DFT results

Task: estimate the rev-vdW-DF2 result for SiMe3(NHSiMe3) adsorbed on bare TiN(111), ending in Ti (coverage 0.68 per nm², reacted: split into Si2C6H13N (on Ti) and 6 × H (on Ti), 6 C-H bonds opened) (remark: the same calculation in r2SCAN+rVV10 missed its lab check; other products may be lower).
Answer: adsorption energy with surface reaction, referenced to the gas-phase molecule (exothermic negative) -6.80 eV

Q: What does vdW-DF2 give for Ti(OiPr)4 adsorbed on bare Ti(0001) (coverage 0.64 per nm², reacted: split into TiC9H20O3 (on Ti), H (on Ti) and C3H7O (on Ti), 1 Ti-O and 1 C-H bonds opened) (remark: the same calculation in r2SCAN+rVV10 missed its lab check; other products may be lower)?
A: The adsorption energy with surface reaction, referenced to the gas-phase molecule (exothermic negative) is -4.19 eV.

Q: What does RPBE give for adsorbed PH$_3$ on bare Ni(100) (coverage 1.04 per nm², reacted: split into P (on Ni) and 3 × H (on Ni), 3 P-H bonds opened) (remark: the same calculation in r2SCAN+rVV10 missed its lab check; other products may be lower)?
A: The adsorption energy with surface reaction, referenced to the gas-phase molecule (exothermic negative) is -2.82 eV.

Task: estimate the rev-vdW-DF2 result for SiMe3Cl adsorbed on bare ZrN(100) (coverage 0.73 per nm², reacted: split into SiC3H9 (on Zr) and Cl (on Zr), 1 Si-Cl bond opened) (remark: the same calculation in r2SCAN+rVV10 missed its lab check; other products may be lower).
Answer: adsorption energy with surface reaction, referenced to the gas-phase molecule (exothermic negative) -1.74 eV

Task: estimate the r2SCAN+rVV10 result for O$_2$ adsorbed on bare Ge(111), with adatoms and rest atoms (2×2) (coverage 0.60 per nm², reacted: 2 of its O on 1 Ge, inserted into a surface bond, and in the surface 1 Ge-Ge bond opened) (remark: this method missed its lab check; other products may be lower).
Answer: adsorption energy with surface reaction, referenced to the gas-phase molecule (exothermic negative) -2.06 eV

Q: What does RPBE-D3//r2SCAN+rVV10 give for SiH$_2$I$_2$ on hydroxyl-covered β-Ga$_2$O$_3$(010), terminal OH density 5.8 nm⁻², bridging OH density 5.8 nm⁻² (coverage 0.73 per nm², reacted: split into SiH2I (on O) and I (on Ga), 1 I-Si bond opened) (remark: not checked against measurements; other products may be lower)?
A: The adsorption energy with surface reaction, referenced to the gas-phase molecule (exothermic negative) is -1.57 eV.

Task: estimate the r2SCAN+rVV10 result for trisilylamine adsorbed on bare GaN(10-10) (coverage 1.01 per nm², reacted: split into Si3NH7 (on N) and 2 × H (on Ga), 2 Si-H bonds opened) (remark: not checked against measurements; other products may be lower).
Answer: adsorption energy with surface reaction, referenced to the gas-phase molecule (exothermic negative) -5.30 eV

Q: What does r2SCAN+rVV10 give for ZrCl$_4$/a-HfO$_2$, clean amorphous surface (coverage 0.84 per nm², reacted: split into ZrCl3 (on Hf and O) and Cl (on Hf), 1 Zr-Cl bond opened) (remark: not checked against measurements; one small patch, and a learned potential made the glass; other products may be lower)?
A: The adsorption energy with surface reaction, referenced to the gas-phase molecule (exothermic negative) is -3.96 eV.

Q: What does RPBE-D3//r2SCAN+rVV10 give for Zr(NEtMe)4 adsorbed on hydroxylated bixbyite In2O3(111), with 3.4 bridging OH per nm² (coverage 0.56 per nm², reacted: ZrC12H33N4 (with H from the surface, on O)) (remark: not checked against measurements; other products may be lower)?
A: The adsorption energy with surface reaction, referenced to the gas-phase molecule (exothermic negative) is -1.97 eV.

Task: estimate the vdW-DF2 result for HBr adsorbate on a clean IrO$_2$(110) substrate (coverage 0.83 per nm², reacted: split into Br (on Ir) and H (on O), 1 Br-H bond opened) (remark: the same calculation in r2SCAN+rVV10 missed its lab check; the thin slab distorts).
Answer: adsorption energy with surface reaction, referenced to the gas-phase molecule (exothermic negative) -2.59 eV

Task: estimate the rev-vdW-DF2//r2SCAN+rVV10 result for MoO2Cl2 adsorbed on bare Si(111), with adatoms and rest atoms (2×2) (coverage 0.65 per nm², reacted: split into MoO2Cl (on Si) and Cl (on Si), 1 Mo-Cl bond opened) (remark: the same calculation in r2SCAN+rVV10 missed its lab check; other products may be lower).
Answer: adsorption energy with surface reaction, referenced to the gas-phase molecule (exothermic negative) -3.36 eV

Q: What does r2SCAN+rVV10 give for InMe3 adsorbed on bare diamond(100), with symmetric dimers (2×1) (coverage 0.99 per nm², reacted: split into InCH3 (on C) and 2 × CH3 (on C), 2 In-C bonds opened) (remark: this method missed its lab check)?
A: The adsorption energy with surface reaction, referenced to the gas-phase molecule (exothermic negative) is -6.09 eV.

Task: estimate the r2SCAN+rVV10 result for Hf(NMe2)4 adsorbed on hydroxylated monoclinic ZrO2(-111), with 2.3 terminal OH, 2.3 bridging OH and 2.3 H2O per nm² (coverage 0.75 per nm², reacted: HfC8H25N4 (with H from the surface, on O and Zr)) (remark: not checked against measurements; other products may be lower).
Answer: adsorption energy with surface reaction, referenced to the gas-phase molecule (exothermic negative) -3.31 eV

Task: estimate the RPBE-D3//r2SCAN+rVV10 result for MoF$_6$ on the unpassivated (111) face of bixbyite-phase Y$_2$O$_3$ (coverage 0.52 per nm², reacted: split into MoF5 (on O and Y) and F (on Y), 1 Mo-F bond opened) (remark: not checked against measurements; other products may be lower).
Answer: adsorption energy with surface reaction, referenced to the gas-phase molecule (exothermic negative) -3.32 eV

Q: What does r2SCAN+rVV10 give for SiHMe3 adsorbed on fluorinated anatase TiO2(101), with 5.2 terminal F and 5.2 bridging F per nm² (coverage 0.86 per nm², reacted: split into SiC2H6 (on F) and CH4 (unbound), 1 Si-H and 1 Si-C bonds opened and 1 C-H bond formed) (remark: not checked against measurements; electrons probably enter the slab's conduction band, so it's sensitive to the cell and method; other products may be lower)?
A: The adsorption energy with surface reaction, referenced to the gas-phase molecule (exothermic negative) is -1.63 eV.

Q: What does RPBE-D3//r2SCAN+rVV10 give for SiH$_2$Cl$_2$ adsorbate on a clean InAs(110) substrate (coverage 0.64 per nm², reacted: split into SiH2Cl (on As) and Cl (on In), 1 Si-Cl bond opened) (remark: the same calculation in r2SCAN+rVV10 missed its lab check; other products may be lower)?
A: The adsorption energy with surface reaction, referenced to the gas-phase molecule (exothermic negative) is -0.61 eV.